Computed values

| crystal | case | theory | remark | ⁶⁹Ga isotropic hyperfine coupling constant [MHz] | smallest-magnitude principal value of the ⁶⁹Ga hyperfine tensor [MHz] | principal value of A(⁶⁹Ga) with the second-largest magnitude [MHz] | principal ⁶⁹Ga HFCC (largest in magnitude) [MHz] |
|---|---|---|---|---|---|---|---|
| amorphous Ga2O3 | Ga atom (neighbours O at 1.86, 1.88, 1.91, 1.99 and 2.06 Å; nearest metal Ga at 2.95 Å; 4.65 Å from the defect) at an O vacancy (charge +1; the missing O was bonded to 3 Ga; nearest metals Ga at 1.7 Å, Ga at 2.0 Å, Ga at 2.3 Å, Ga at 3.3 Å and Ga at 3.3 Å) | HSE06 on r²SCAN geometries | not checked against measurements; a learned potential made the glass; this method's Ga and In couplings were 30 to 70% too small in two measured radicals; the isotropic part lacks core polarization; this form is never the stable one in HSE06 | 55.3 | 53.0 | 53.2 | 59.6 |
| gallium zinc oxide (amorphous, 1 Ga per 1 Zn) | Ga atom (neighbours O at 1.85, 1.85 and 1.85 Å; nearest metal Ga at 2.80 Å; 1.7 Å from the defect) with the most spin in its sphere at an O vacancy (charge +1; the missing O was bonded to 2 Ga and 2 Zn; nearest metals Ga at 1.7 Å, Zn at 2.0 Å, Ga at 2.5 Å, Zn at 2.7 Å and Zn at 2.9 Å) | LAK on r²SCAN geometries | not checked against measurements; a learned potential made the glass; the isotropic part lacks core polarization; this form is never the stable one in HSE06 | 1922 | 1850 | 1853 | 2063 |
| indium gallium oxide (amorphous, 1 In per 5 Ga) | Ga atom (neighbours O at 1.84, 1.87, 1.90 and 1.98 Å; nearest metal In at 2.96 Å; 4.84 Å from the defect) at an O vacancy holding one H (charge 0; as H on metal; the missing O was bonded to 3 Ga; nearest metals Ga at 1.6 Å, Ga at 1.9 Å, Ga at 2.3 Å, Ga at 3.4 Å and Ga at 3.6 Å) | LAK on r²SCAN geometries | not checked against measurements; a learned potential made the glass; the isotropic part lacks core polarization; this form is never the stable one in HSE06 | 62.0 | 54.0 | 55.0 | 75.0 |
| amorphous InGaZnO_x (In/Ga/Zn molar ratio 4/2/3) | Ga atom (neighbours O at 1.81, 1.87 and 1.91 Å; nearest metal Zn at 2.95 Å; 1.91 Å from the defect) with the most spin in its sphere at an O vacancy (charge +1; the missing O was bonded to 1 In, 1 Ga and 1 Zn; nearest metals Ga at 1.9 Å, Zn at 2.4 Å, In at 2.5 Å, Zn at 2.9 Å and In at 3.5 Å) | LAK on r²SCAN geometries | not checked against measurements; a learned potential made the glass; it may ionize in a larger cell; the isotropic part lacks core polarization; this form is never the stable one in HSE06 | 2614 | 2540 | 2542 | 2759 |
| amorphous InGaZnO4 of low density (5.24 g/cm³) | Ga atom (neighbours O at 1.92, 1.94 and 1.96 Å; nearest metal Zn at 3.09 Å; 1.81 Å from the defect) with the most spin in its sphere at an O vacancy holding one H (charge 0; as H on metal; the missing O was bonded to 2 Ga and 1 Zn; nearest metals Ga at 1.8 Å, Ga at 2.0 Å, Zn at 2.3 Å, In at 3.4 Å and In at 3.9 Å) | HSE06 on r²SCAN geometries | not checked against measurements; a learned potential made the glass; it may ionize in a larger cell; this method's Ga and In couplings were 30 to 70% too small in two measured radicals; the isotropic part lacks core polarization; this form is never the stable one in HSE06 | 4183 | 4114 | 4117 | 4317 |
| amorphous In-Ga-Zn oxide (In:Ga:Zn = 1:4:1) | Ga atom (neighbours O at 1.86, 1.86, 1.86 and 2.02 Å; nearest metal Zn at 2.75 Å; 1.96 Å from the defect) at an O vacancy (charge +1; the missing O was bonded to 3 Ga and 1 Zn; nearest metals Ga at 1.7 Å, Ga at 2.0 Å, Ga at 2.4 Å, Zn at 2.6 Å and Ga at 3.6 Å) | DFT (r2SCAN) | not checked against measurements; a learned potential made the glass; this method's Ga and In couplings were 30 to 70% too small in two measured radicals; the isotropic part lacks core polarization; this form is never the stable one in HSE06 | 307 | 285 | 287 | 349 |
| gallium zinc oxide (amorphous, 5 Ga per 1 Zn) | Ga atom (neighbours O at 1.79, 1.83, 1.89 and 1.89 Å; nearest metal Ga at 3.00 Å; 4.53 Å from the defect) at an O vacancy holding one H (charge 0; as H on metal; the missing O was bonded to 2 Ga and 1 Zn; nearest metals Ga at 1.8 Å, Ga at 2.0 Å, Zn at 2.4 Å, Ga at 3.1 Å and Ga at 3.1 Å) | DFT (r2SCAN) | not checked against measurements; a learned potential made the glass; this method's Ga and In couplings were 30 to 70% too small in two measured radicals; the isotropic part lacks core polarization; this form is never the stable one in HSE06 | 57.8 | 54.0 | 54.8 | 64.7 |
| amorphous In-Ga-Zn oxide (In:Ga:Zn = 1:3:6) | Ga atom (neighbours O at 1.83, 1.83 and 1.90 Å; nearest metal Zn at 2.79 Å; 1.55 Å from the defect) with the most spin in its sphere at an O vacancy (charge +1; the missing O was bonded to 1 Ga and 3 Zn; nearest metals Ga at 1.6 Å, Zn at 2.0 Å, Zn at 2.0 Å, Zn at 2.6 Å and Zn at 3.5 Å) | LAK on r²SCAN geometries | not checked against measurements; a learned potential made the glass; the isotropic part lacks core polarization; this form is never the stable one in HSE06 | 1707 | 1629 | 1630 | 1862 |
| indium gallium oxide (amorphous, 1 In per 2 Ga) | Ga atom (neighbours O at 1.81, 1.84, 1.88 and 1.89 Å; nearest metal In at 3.01 Å; 1.97 Å from the defect) at an O vacancy (charge +1; the missing O was bonded to 3 Ga; nearest metals Ga at 1.9 Å, Ga at 2.0 Å, Ga at 2.5 Å, In at 3.2 Å and Ga at 3.3 Å) | LAK on r²SCAN geometries | not checked against measurements; a learned potential made the glass; it may ionize in a larger cell; the isotropic part lacks core polarization; this form is never the stable one in HSE06 | 102 | 96.0 | 97.0 | 114 |
| amorphous InGaZnO_x (In/Ga/Zn molar ratio 5/1/6) | Ga atom (neighbours O at 1.86, 1.87 and 1.88 Å; nearest metal Zn at 2.79 Å; 1.86 Å from the defect) with the most spin in its sphere at an O vacancy (charge +1; the missing O was bonded to 1 In, 1 Ga and 1 Zn; nearest metals Zn at 1.7 Å, Ga at 1.9 Å, In at 2.7 Å, Zn at 3.3 Å and Zn at 3.3 Å) | HSE06 on r²SCAN geometries | not checked against measurements; a learned potential made the glass; it may ionize in a larger cell; this method's Ga and In couplings were 30 to 70% too small in two measured radicals; the isotropic part lacks core polarization; this form is never the stable one in HSE06 | 1612 | 1548 | 1551 | 1736 |
| gallium zinc oxide (amorphous, 2 Ga per 1 Zn) | Ga atom (neighbours O at 1.79, 1.86, 1.93 and 1.96 Å; nearest metal Ga at 3.11 Å; 3.97 Å from the defect) at an O vacancy holding one H (charge 0; as H on metal; the missing O was bonded to 2 Ga and 2 Zn; nearest metals Zn at 1.7 Å, Ga at 2.1 Å, Zn at 2.4 Å, Ga at 2.5 Å and Ga at 3.5 Å) | HSE06 on r²SCAN geometries | not checked against measurements; a learned potential made the glass; this method's Ga and In couplings were 30 to 70% too small in two measured radicals; the isotropic part lacks core polarization; this form is never the stable one in HSE06 | 89.0 | 85.0 | 85.0 | 96.0 |
| gallium zinc oxide (amorphous, 1 Ga per 2 Zn) | Ga atom (neighbours O at 1.81, 1.84, 1.89 and 1.95 Å; nearest metal Zn at 2.79 Å; 4.02 Å from the defect) at an O vacancy holding one H (charge 0; as H on metal; the missing O was bonded to 1 Ga and 2 Zn; nearest metals Ga at 1.8 Å, Zn at 1.9 Å, Zn at 2.1 Å, Zn at 3.0 Å and Ga at 3.4 Å) | HSE06 on r²SCAN geometries | not checked against measurements; a learned potential made the glass; this method's Ga and In couplings were 30 to 70% too small in two measured radicals; the isotropic part lacks core polarization; this form is never the stable one in HSE06 | -26.6 | -25.3 | -26.8 | -27.8 |
| amorphous InGaZnO_x (In/Ga/Zn molar ratio 2/1/1) | Ga atom (neighbours O at 1.86, 1.91, 1.95, 1.97 and 2.02 Å; H at 1.90 Å; nearest metal Zn at 2.86 Å; 1.9 Å from the defect) at interstitial H (charge 0; as H on metal; nearest metals Ga at 1.9 Å, Zn at 2.6 Å, Ga at 2.7 Å, Ga at 2.8 Å and In at 2.9 Å) | DFT (r2SCAN) | a learned potential made the glass; this method's Ga and In couplings were 30 to 70% too small in two measured radicals; the isotropic part lacks core polarization; this form is never the stable one in HSE06 | -226 | -203 | -237 | -239 |
| indium gallium oxide (amorphous, 1 In per 1 Ga) | Ga atom (neighbours O at 1.86, 1.87, 1.88 and 1.94 Å; nearest metal Ga at 2.81 Å; 1.96 Å from the defect) at an O vacancy (charge +1; the missing O was bonded to 1 In and 2 Ga; nearest metals Ga at 1.9 Å, Ga at 2.0 Å, In at 2.5 Å, In at 2.9 Å and Ga at 3.2 Å) | HSE06 on r²SCAN geometries | not checked against measurements; a learned potential made the glass; it may ionize in a larger cell; this method's Ga and In couplings were 30 to 70% too small in two measured radicals; the isotropic part lacks core polarization; this form is never the stable one in HSE06 | 233 | 209 | 214 | 276 |